Simulation summary

Al5Ag7Dy in Imm2, no. 44 by DFT (r2SCAN) -> mean energy of a set of vacancies 0.89 eV
BaTeO3 in P21/m, no. 11 by HSEsol -> formation energy -2.01 eV per atom
LaSiTe3 in R-3, no. 148 by r2SCAN+rVV10 -> density 5.06 g/cm³, energy above competing phases 98 meV/atom, cohesive energy 4.21 eV/atom
MgGa2Te4 in I-4 by DD-r2SCANH with spin-orbit coupling -> excess of the least direct gap over the band gap by DD-r2SCANH 0.18 eV
ScPtCu2 in P4/mmm, (111) surface, slab: large by RPBE -> adsorption energy of CO by RPBE -0.73 eV
Al4Ba in I4/mmm, no. 139 by DFT (r2SCAN) -> volume 23.6 Å³ per atom
FeRe2Ge in I-4m2, no. 119 by DFT (r2SCAN) -> formation energy 0.28 eV per atom
Ag23AuP8O32 in I-4, no. 82 by r2SCANh -> formation energy -1.23 eV per atom
Ti2SrBaO6(110) in I4mm, no. 107 by DFT (r2SCAN) -> adsorption energy of H on an anion 0.00 eV
ordered HfGe0.125Si0.875 in P-1, no. 2 by DFT (r2SCAN) -> shear modulus 99 GPa, Young's modulus 245 GPa
Ag2CdZn3Ga2S8 in P1 by DFT (r2SCAN) -> volume 21.2 Å³ per atom
Rb10O3Br4 in I4/mmm, no. 139 by r2SCAN+rVV10 -> net magnetic moment 0.00 μB per atom
KTe in P63/mmc by DFT (r2SCAN) -> density 3.32 g/cm³, energy above competing phases 24 meV/atom, cohesive energy 2.56 eV/atom, states at Fermi level 0.70 per eV per atom
antifluorite K2Se in Fm-3m, no. 225 by the study of doping limits (r2SCAN+rVV10, against HSE06's band edges) -> n-type doping limit below the conduction-band bottom -0.80 eV, p-type doping limit above the valence-band top 0.67 eV
C6N16 in P63/m, no. 176 by r2SCAN+rVV10 -> formation energy 0.37 eV per atom
VSnO4(010) in Cmmm, no. 65, slab: large by the study of adsorption in HSE06 (starting from r2SCAN's structures) -> adsorption energy of O by HSE06 3.71 eV